Pb5STe4 (R3m) | r2SCAN | electron band mass 0.40 m_0
Sn3Ge2C (I-4m2), uniaxial strain ε = +1% along [001] | HSE12s | calculated band gap 0.00 eV
lanthanum gallium oxide (La3GaO) (Pm-3m) | PBEsol | Drude ħω_p (rms average over x, y and z) 4.180 eV | orientation-averaged ρλ product 15.64 10⁻¹⁶ Ω m² | Poisson's ratio (Voigt–Reuss–Hill average) 0.284 | polycrystalline longitudinal sound velocity 4.252 km s⁻¹ | polycrystalline transverse sound velocity 2.333 km s⁻¹ | θ_D from elastic constants 268.1 K
vanadium ruthenium arsenide (VRuAs) (F-43m) | LDA | ΔH_f -0.33 eV atom⁻¹
zirconium telluride (Zr5Te) (C2/m) | SOGGA (remark: doubtful: it relaxed to a cell whose proportions differ from the given one's by over 8%) | ΔH_f -0.29 eV atom⁻¹
Ta-Cu-Al compound TaCu5Al4 (P4/mmm), lattice parameters set to TaRu5Al4 values | HSE06 (remark: without LO-TO splitting) | highest-frequency Γ mode without LO–TO splitting 325 cm⁻¹
sodium gold chloride (NaAu2Cl3) (I4/mmm) | HSE06 (remark: doubtful: it relaxed to a cell whose proportions differ from the given one's by over 8%) | K_0 14 GPa
magnesium cadmium aluminum oxide (MgCdAl4O8) (F-43m) | PBEsol+D4 | cell volume per atom 9.9 A^3/atom
hafnium titanium nitride (Hf2TiN2) (C2/m) | HSE12+SOC | cell volume per atom 12.8 A^3/atom
BiSbGeO5 (Cm), +2.4% uniaxial deformation along [001], cell otherwise fixed | r2SCAN+SOC | total energy per atom referenced to zero strain 3.229 meV per atom | σ_uniaxial (tensile > 0) 2.900 GPa
HfTiZrPd (P4mm) | SevenNet-0 (machine-learned potential) | K_0 130 GPa
Ta-Pd compound TaPd2 (Immm), biaxial ε_∥ = -2.25%, (100) plane | SevenNet-l3i5 (machine-learned potential) | total energy per atom referenced to zero strain 9.402 meV per atom | avg. in-plane stress (+ = tension) -4.041 GPa